Calculated properties

harmonic transition-state theory on optB88-vdW//rev-vdW-DF2 predicts that Co(CO)3(NO)(ads) → Co(CO)2(NO)(ads) + CO(ads) on CoSi(100) (Co/Si termination, Co precoverage 20.5 nm⁻²) (1.17 nm² cell) (remark: the same calculation in rev-vdW-DF2 missed its lab check on clean surfaces' barriers; may be too fast, as any rise to the separated fragments isn't counted) has a log10 of the reactive uptake coefficient per gas-surface collision at T = 300 °C of 0.0.
harmonic transition-state theory on rev-vdW-DF2 predicts that the reaction IrCp(CO)2* → IrCp(CO)* + CO* on Ir(211) precovered with 7.7 CO per nm² (1.82 nm² cell) (remark: this method missed its lab check on clean surfaces' barriers; may be too fast, as any rise to the separated fragments isn't counted) has a common logarithm of the reaction probability per surface collision from the gas phase at 300 °C, layer blocking not included of 0.0.